Simulation summary

amorphous HfO2 on amorphous In3GaZn2O8, Hf atom (bonded to 6 O at 2.04 to 2.20 Å; 2.4 Å from the defect's centre; 1.3 Å into the amorphous HfO2 from the interface) at an O vacancy (charge 0; 0.7 Å into the amorphous In3GaZn2O8 from the interface) in a stack | HSE06 ΔSCF (remark: atoms' shifts narrowly missed their lab check; one small model of the interface; the frozen core made Hf's shifts 21% too large in test molecules) | Hf 4f chemical shift from the average binding energy in the bulk-like region of the amorphous HfO2 in the absence of the defect -0.16 eV
the aqueous cleavage of the Hf-O bond of HfF3-OSi(OH)3 (a cluster model of a silicate of Hf) by H2O2 (keeping its O-O bond), 3 further explicit waters, etchant at 1 mol/L, a path on which the metal first binds the new group | PBE0-D3(BJ)/SMD//B3LYP-D4 (remark: this method missed its lab check; B3LYP-D4 and ωB97M-V disagree, so the saddle may be misplaced; the metal has fewer neighbors than in many solids, so may react far more easily than its film; the metal may hold too few waters; ωB97M-V's barriers on metals are below measured ones; forms with a further bridge, which can be much lower, were left out) | ΔG‡ at 25 °C (maximum rise in G from the reactants or any prior minimum) 46.9 kJ/mol | log10 k (Eyring, per bond, k in s⁻¹, 25 °C, 1 M etchant) 4.6
gallium zinc oxide (amorphous, 5 Ga per 1 Zn), Ga atom (bonded to 5 O; to 4 O without the defect; 3.10 Å from the defect) at an O vacancy with one H 2.9 Å away (charge -1; as H on metal; the missing O was bonded to 3 Ga; the metals nearest to the vacant site are Ga at 1.6 Å, Ga at 1.6 Å, Ga at 2.1 Å, Ga at 3.4 Å and Ga at 3.4 Å) | DFT (r2SCAN) (remark: such values missed their lab check; a learned potential made the glass; metals trap two of the electrons) | ⁷¹Ga quadrupole coupling constant (C_Q) -13.0 MHz | ηQ 0.89
galena (PbS) (space group Fm-3m), nickel interstitial (Ni_i) | G0W0 from r2SCAN + r2SCAN+rVV10 relaxation energies (remark: a lower state may be missing; spin-orbit coupling matters here, and is left out; less sure for a partly filled d or f shell; not converged with the cell's size; not checked against measurements) | (+1/0) donor level above the valence band 0.58 eV; vs measured: PbS (Fm-3m): defect level below the conduction band = 0.03 eV (for Ni, donor, interstitial, Hall effect)
amorphous In-Ga oxide (In:Ga = 1:5), O atom (bonded to 3 Ga; 3.12 Å from the defect) at an O vacancy (charge 0; the missing O was bonded to 3 Ga; nearest metals Ga at 1.4 Å, Ga at 1.8 Å, Ga at 2.2 Å, Ga at 3.4 Å and Ga at 3.4 Å) | DFT (r2SCAN) (remark: such values missed their lab check; a learned potential made the glass) | ¹⁷O C_Q 4.86 MHz | ηQ 0.35
α-Al2O3 (space group R-3c), Ca on Al's site next to La on Al's site, charge 0, spin 1/2, about C1 symmetry, nucleus: Al with 6 O at 1.80 to 1.99 Å, 1.96 Å from the atom with the most spin | hybrid DFT (HSE06) | ²⁷Al CQ 3.94 MHz | quadrupolar asymmetry parameter ηQ 0.71 | N↑ − N↓ in the atom's Voronoi cell -0.008 electrons | net s-electron spin within the atom's projector augmented-wave sphere -0.002 electrons | local p-channel spin population (PAW-sphere projection) -0.004 electrons | integrated d spin density inside the atomic PAW sphere -0.002 electrons
Cl* on Al-terminated Al3Ti(110) with Al(CH3)* preadsorbed at a coverage of 5.7 nm⁻², simulation cell of 1.4 nm² in the surface plane | RPBE//rev-vdW-DF2 (remark: the same calculation in rev-vdW-DF2 missed its lab check on clean surfaces; an adsorbed state may be short-lived; the layer has a lower arrangement that the search missed; the search may have missed a lower arrangement of the layer) | E_ads (negative if bound) -3.22 eV | adsorption energy penalty vs. the clean surface (positive = weaker binding) 0.12 eV
amorphous Al2O3 on amorphous InGaZn4O7, O vacancy with 2 N in place of 2 O beside it (charge 0; 0.7 Å into the amorphous Al2O3 from the interface; nearest its centre are N at 1.0 Å, Al at 1.3 Å and Al at 1.7 Å) in a stack | PBEsol on HSE06 geometries (remark: atoms' shifts narrowly missed their lab check; one small model of the interface; includes a wider rearrangement of the stack; atoms move off their sites) | defect-induced chemical shift of the oxygen 1s binding energy (initial state, one atom, higher-valued of 2 environments at 2.8 Å from the defect centre) 0.66 eV | change in initial-state O 1s binding energy caused by the defect at one atom 2.9 Å from its centre 0.14 eV | change in initial-state Zn 2p binding energy caused by the defect at one atom 2.9 Å from its centre -0.24 eV | change in initial-state Al 2p binding energy caused by the defect at one atom 3.0 Å from its centre -0.01 eV | change in initial-state Al 2p binding energy caused by the defect at one atom 3.3 Å from its centre -0.04 eV | initial-state ΔBE(O 1s) due to the defect (single atom, lower ΔBE of 2 site types 3.4 Å from defect center) -0.67 eV
AlN(10-10) slab with each top Al terminated by a single OH and each top N by a single H, Cl atom (bonded to Ti; one of 4 alike) of intact adsorbed TiCl4, adsorbed at an areal density of 1.08/nm² | PBEsol ΔSCF on r2SCAN+rVV10 geometries (remark: not checked against measurements; the surface is metastable, as it has a lower form) | Cl 2p3/2 BE shift (reference: Cl attached to Ti in TiCl4 vapor) -3.03 eV
loss of one O atom from adsorbed HCHO to the surface, forming CH2* and O*, on Al-terminated Ni2Al3(10-11) | harmonic transition-state theory on rev-vdW-DF2 (remark: this method missed its lab check on barriers) | log₁₀ of the forward rate constant kf (s⁻¹) at 200 °C 5.1 | log₁₀ of the forward rate constant kf (s⁻¹) at 300 °C 6.6 | log₁₀ of the forward rate constant kf (s⁻¹) at 400 °C 7.7 | base-10 logarithm of the per-site reverse rate constant in s⁻¹ at 300 °C and unit coverages -8.7 | log10 of the reactive uptake coefficient per gas-surface collision at T = 300 °C 0.0
indium zinc oxide (amorphous, 2 In per 1 Zn), Zn atom (bonded to 4 O; 3.78 Å from the defect) at interstitial H (charge +1; as a hydroxyl; nearest metals Zn at 2.4 Å, Zn at 2.5 Å, Zn at 2.5 Å, In at 2.8 Å and Zn at 2.9 Å) | HSE06 on r2SCAN geometries (remark: such values missed their lab check; a learned potential made the glass) | C_Q(⁶⁷Zn) 20.9 MHz
reaction Pt(MeCp)(CH3)3* + H* → Pt(MeCp)(CH3)2* + CH4* on Pt(111) | harmonic transition-state theory on RPBE//rev-vdW-DF2 (remark: an adsorbate's ring lies on the surface, and has nearly left its metal) | base-10 logarithm of the per-site reverse rate constant in s⁻¹ at 300 °C and unit coverages -12.1
BN (space group F-43m), Ni on B's site, charge +1, spin 1, about Cs symmetry, nucleus: N with 3 B at 1.53 to 1.57 Å and 1 Ni at 1.77 Å, 1.77 Å from the atom with the most spin, mean of 2 alike | PBEsol on HSE06 geometries | isotropic ¹⁴N hfcc 4.41 MHz | ¹⁴N anisotropic hyperfine constant b (A∥ = a + 2b) 5.29 MHz | ¹⁴N quadrupole coupling constant e²qQ/h 0.86 MHz | N↑ − N↓ in the atom's Voronoi cell 0.197 electrons
4H-SiC, aluminum-germanium pair (Al_Si–Ge_Si), h-site Si next to h-site Si, N↑ − N↓ equivalent to 1 μB with defect charge 0 and 0 μB with defect charge -1 | hybrid DFT (HSE06) (remark: the pair isn't bound at some charges; such energies were too low in their lab check) | Eem for electron capture at q = 0 (vertical, if radiative) 2.77 eV | vertical optical ionization energy, hole to the valence band, initial charge state 0 0.37 eV
Ta on W's site in free-standing monolayer WSe2 (2H) under 4% biaxial tension | rev-vdW-DF2 (remark: not checked against measurements) | E_form (neutral) relative to body-centered cubic Ta and W -0.90 eV
clean m-HfO2(-111), intact adsorbed SiH4, adsorbed at an areal density of 0.76/nm² | r2SCAN on r2SCAN+rVV10 geometries (remark: at best metastable, as a reacted form is lower) | change in vacuum level on adsorption (after minus before) 0.29 eV